Compound  Space group  Theory  Result
C10H20ClNO3  Cc  r²SCAN+rVV10  field gradient Vzz (N) -0.43 ×10²¹ V/m²; field gradient's asymmetry (N) 0.66; quadrupole coupling size (N) 0.215 MHz; highest NQR line (N) 0.197 MHz; field gradient Vzz (Cl) -2.66 ×10²¹ V/m²; field gradient's asymmetry (Cl) 0.62
C6H4KN3O3S  P2_12_12_1, No. 19  r²SCAN+rVV10  field gradient Vzz (K) 2.88 ×10²¹ V/m²; field gradient's asymmetry (K) 0.71; quadrupole coupling size (K) 4.20 MHz; highest NQR line (K) 2.27 MHz; field gradient Vzz (S) -0.35 ×10²¹ V/m²; field gradient's asymmetry (S) 0.49
Tl3Mn2ScTe6  C2/m, No. 12  r²SCAN+rVV10  field gradient Vzz (Mn) 0.32 ×10²¹ V/m²; field gradient's asymmetry (Mn) 0.15; quadrupole coupling size (Mn) 2.55 MHz; highest NQR line (Mn) 0.762 MHz; field gradient Vzz (Sc) -0.45 ×10²¹ V/m²; field gradient's asymmetry (Sc) 0.56
Yb2O2(CN2)  P-3m1  r2SCAN  field gradient Vzz (N) 1.63 ×10²¹ V/m²; field gradient's asymmetry (N) 0.00; quadrupole coupling size (N) 0.804 MHz; highest NQR line (N) 0.603 MHz
BaMg2F6  P4/mmm, No. 123  r2SCAN  field gradient Vzz (Ba) -3.96 ×10²¹ V/m²; field gradient's asymmetry (Ba) 0.00; quadrupole coupling size (Ba) 22.6 MHz; highest NQR line (Ba) 11.3 MHz; field gradient Vzz (Mg) -0.46 ×10²¹ V/m²; field gradient's asymmetry (Mg) 0.00
La2Y3Pd2  C2/m, No. 12  r2SCAN  field gradient Vzz (La) -10.7 ×10²¹ V/m²; field gradient's asymmetry (La) 0.47; quadrupole coupling size (La) 53.4 MHz; highest NQR line (La) 11.2 MHz; field gradient Vzz (Pd) 7.09 ×10²¹ V/m²; field gradient's asymmetry (Pd) 0.84
K4P21I  Cmcm, No. 63  r²SCAN+rVV10  field gradient Vzz (I) -5.64 ×10²¹ V/m²; field gradient's asymmetry (I) 0.96; quadrupole coupling size (I) 93.7 MHz; highest NQR line (I) 25.0 MHz
Cs2NaCmCl6  Fm-3m, No. 225  r²SCAN+rVV10  field gradient Vzz (Cs) 0.00 ×10²¹ V/m²; field gradient Vzz (Na) 0.00 ×10²¹ V/m²; field gradient Vzz (Cm) 0.00 ×10²¹ V/m²; field gradient Vzz (Cl) 2.67 ×10²¹ V/m²; field gradient's asymmetry (Cl) 0.00; quadrupole coupling size (Cl) 5.27 MHz